compound, system, functional, remark, result
hydroxylated (-111) surface of monoclinic HfO2 with 2.3 terminal and 2.3 bridging OH groups per nm², "Zn atom (in HOZn; bonded to O, and to 2 O of the surface) of the adsorbed product of the step O-ZnEt* + H2O → O-Zn(OH)* + C2H6 (earlier: ZnEt2 binds at O-H and loses Et as C2H6), coverage 0.76 × 10¹⁴ cm⁻²", HSE06 ΔSCF on r²SCAN+rVV10 geometries, "its lab check passed, but had no case like this; its calibration, in a metal, may not carry over; the product may have lower forms", "Zn 2p3/2 core ionization energy (relative to the vacuum level of the surface with no adsorbate, calibrated using one experimental peak) 1027.65 eV"
(101)-oriented alpha-cristobalite SiO2 with 4.9 Q3 Si-OH surface sites per nm², "band of the skeletal bend at Mo bonded to three N and O (mixed with the skeletal bend at N bonded to two C and Mo; 2 modes per cell) at the reacting site before the step O-Mo(NMe2)3* → O-MoH(NMe2)2* + MeN=CH2 (earlier: Mo(NMe2)4 binds at O-H and loses NMe2 as HNMe2), cell covering 1.6 square nanometres", r²SCAN+rVV10, "such values missed their lab check in r2SCAN+rVV10; less sure, as it couples to atoms that were held", lowest harmonic frequency in the band 344 cm^-1; highest harmonic frequency in the band 352 cm^-1